DFT results

| crystal | space group | method | G [GPa] | modulus of elasticity in tension [GPa] |
|---|---|---|---|---|
| rhombohedral KYHf<sub>2</sub>N<sub>4</sub> | R-3m | r2SCAN meta-GGA | 87 | 218 |